Simulation summary

We ran r²SCAN+rVV10 on amorphous Zn0.41Ge0.3W0.18In0.11O1.72 (remark: a learned potential made the glass) and found that its density is 5.599 g/cm³, its Young's modulus is 69.6 GPa, its mean coordination of the cations is 4.69, its mean bond length is 1.925 Å and its formation energy is -1.84 eV/atom.
When amorphous Ge21Se59.2Te19.8 is calculated with a learned potential, the density is 4.336 g/cm³, the number density is 29.93 atoms/nm³ and the mean coordination is 2.44.
We ran a learned potential on amorphous Al63Mg29Ta8 oxide and found that its density is 3.545 g/cm³, its number density is 84.57 atoms/nm³ and its mean coordination of the cations is 4.62.
We ran r²SCAN with HSE06's shift on amorphous Se-Sb-Ag (40 at.% Sb and 10 at.% Ag, balance Se) (remark: a learned potential made the glass; this method failed a lab check: Tauc gap, between like materials) and found that its calculated Tauc gap is 0.884 eV.
We ran r2SCAN on amorphous La70Ba30 oxide (remark: a learned potential made the glass) and found that its static dielectric constant is 22.2.
When amorphous silicon boron oxynitride (Si0.79B0.21O0.406N0.993) is calculated with r2SCAN (remark: a learned potential made the glass), the static dielectric constant is 6.62.
When amorphous B-C (40 at.% C, balance B, mass density 1.830 g cm⁻³) is calculated with r²SCAN+rVV10 (remark: a learned potential made the glass), the Young's modulus is 195 GPa, the mean coordination is 4.05, the mean bond length is 1.659 Å, the formation energy is 0.394 eV/atom and the pressure is -6.7 GPa.
When amorphous As-Se-Te (25 at.% Se and 25 at.% Te, balance As) is calculated with r²SCAN+rVV10 (remark: a learned potential made the glass), the density is 4.876 g/cm³, the Young's modulus is 18.0 GPa, the mean coordination is 2.52, the mean bond length is 2.532 Å and the formation energy is 0.0572 eV/atom.
When amorphous Pb0.5Nb0.3Bi0.2O1.55 is calculated with r²SCAN with HSE06's shift (remark: a learned potential made the glass), the calculated Tauc gap is 3.51 eV and the refractive index at 633 nm is 2.267.
We ran r2SCAN on amorphous hafnium lutetium oxynitride (Hf0.64Lu0.36O0.728N0.728) (remark: a learned potential made the glass) and found that its static dielectric constant is 21.4.
We ran r²SCAN with HSE06's shift on amorphous C-B-Si (35 at.% B and 8 at.% Si, balance C, mass density 2.946 g cm⁻³) (remark: a learned potential made the glass; this method failed a lab check: refractive index) and found that its refractive index at 633 nm is 3.278.
We ran r²SCAN with HSE06's shift on amorphous Al0.68Ta0.27Hf0.05O1.8 (remark: a learned potential made the glass) and found that its calculated Tauc gap is 5.11 eV and its refractive index at 633 nm is 1.830.